Relaxed structures from a DFT study of the aqueous cleavage of the Si-Si bond of SiF3-SiH2BH3⁻ (a cluster model of boron-doped silicon) by F⁻; 3 further explicit waters

They can include metastable forms and fragments. Learned potentials proposed many of the starting structures.

The reactants' complex (1 B, 4 F, 11 H, 3 O and 2 Si atoms, charge -2, singlet), relaxed in B3LYP-D4 in a continuum of water:
21
pbc="F F F"
B -1.607 0.563 1.86
Si -2.116 -0.987 0.683
Si -0.311 -2.126 -0.266
F -0.661 -3.527 -0.999
F 0.85 -2.554 0.774
F 0.498 -1.328 -1.418
F 2.092 1.871 -0.983
O -0.473 1.999 -1.427
O 2.992 -0.023 -2.496
O 1.72 0.723 1.341
H -1.064 1.442 1.191
H -0.833 0.145 2.722
H -2.64 0.997 2.371
H -2.931 -0.735 -0.55
H -2.802 -2.148 1.338
H 0.512 1.962 -1.281
H -0.844 1.774 -0.557
H 2.653 0.717 -1.916
H 2.344 -0.731 -2.366
H 0.766 0.8 1.518
H 1.856 1.166 0.461

The products' complex (1 B, 4 F, 11 H, 3 O and 2 Si atoms, charge -2, singlet), relaxed in B3LYP-D4 in a continuum of water:
21
pbc="F F F"
B -1.283 -1.368 -1.35
Si 0.516 -2.222 -1.638
Si -0.064 0.922 2.727
F -1.606 0.381 2.577
F 0.219 -0.25 3.911
F 0.191 2.099 3.842
F -0.445 2.159 1.588
O -0.912 1.888 -1.105
O 1.169 0.335 1.809
O 1.779 1.344 -0.695
H -1.485 -0.541 -2.248
H -1.293 -0.816 -0.248
H -2.158 -2.241 -1.391
H 0.664 -3.023 -2.903
H 0.955 -3.193 -0.576
H -0.925 1.993 -0.132
H 1.693 -1.284 -1.721
H -1.186 0.959 -1.255
H 1.349 0.77 0.942
H 1.955 0.502 -1.148
H 0.867 1.586 -0.985

An intermediate (1 B, 4 F, 11 H, 3 O and 2 Si atoms, charge -2, singlet), relaxed in B3LYP-D4 in a continuum of water:
21
pbc="F F F"
B 1.036 -1.679 0.643
Si 0.481 -1.552 -1.306
Si 0.074 0.623 -2.088
F -0.443 1.07 -3.593
F 0.228 1.97 -1.114
F 1.708 0.855 -2.591
F -1.619 0.566 -1.591
O -1.305 1.805 2.602
O 1.279 1.56 1.475
O -2.3 -0.249 0.924
H 1.329 -2.852 0.9
H 2.029 -0.963 0.827
H 0.12 -1.314 1.388
H 1.503 -2.121 -2.252
H -0.758 -2.337 -1.64
H -0.374 1.753 2.293
H -1.758 1.133 2.047
H 1.002 1.839 0.583
H 1.42 0.597 1.376
H -2.146 0.086 0.015
H -1.507 -0.789 1.102

An intermediate (1 B, 4 F, 11 H, 3 O and 2 Si atoms, charge -2, singlet), relaxed in B3LYP-D4 in a continuum of water:
21
pbc="F F F"
B -2.308 -1.584 -1.253
Si -1.326 0.368 -0.22
Si 0.326 1.793 -1.079
F 0.195 1.125 -2.637
F 1.946 1.517 -1.073
F 0.448 2.459 0.516
F -0.035 3.284 -1.661
O 1.521 -1.397 2.203
O 1.617 1.151 2.767
O 1.409 -1.362 -0.372
H -2.848 -1.56 -0.165
H -1.641 -2.581 -1.447
H -2.995 -1.188 -2.173
H -1.043 -0.193 1.113
H -2.646 1.04 -0.235
H 1.591 0.155 2.547
H 2.338 -1.831 2.487
H -1.255 -0.763 -1.318
H 1.229 1.592 1.991
H 2 -0.647 -0.647
H 1.477 -1.378 0.655

An intermediate (1 B, 4 F, 11 H, 3 O and 2 Si atoms, charge -2, singlet), relaxed in B3LYP-D4 in a continuum of water:
21
pbc="F F F"
B 1.719 1.241 -0.811
Si 0.518 0.2 -2.075
Si -1.6 -0.254 -1.176
F -0.98 -1.663 -0.313
F -2.731 -1.251 -1.87
F -2.367 1.108 -1.958
F 0.574 -0.777 3.462
O 0.926 -2.636 1.375
O 0.003 0.975 1.931
O -2.084 0.355 0.342
H 2.797 1.506 -1.356
H 1.939 0.544 0.19
H 1.145 2.284 -0.48
H 1.079 -1.132 -2.499
H 0.288 0.891 -3.394
H 0.264 -2.27 0.753
H 0.856 -2.059 2.159
H 0.321 -0.016 2.803
H 0.72 1.047 1.26
H -2.584 1.181 0.257
H -0.803 0.726 1.4

A reactant or product on its own (1 B, 3 F, 5 H and 2 Si atoms, charge -1, singlet), relaxed in B3LYP-D4 in a continuum of water:
11
pbc="F F F"
B 0.691 -1.728 -0.351
Si -0.611 -0.224 -0.657
Si -0.169 1.593 0.735
F 1.333 2.183 0.599
F -1.087 2.918 0.575
F -0.286 1.27 2.318
H 1.826 -1.302 -0.575
H 0.404 -2.642 -1.129
H 0.584 -2.096 0.821
H -0.623 0.468 -1.987
H -2.063 -0.44 -0.35
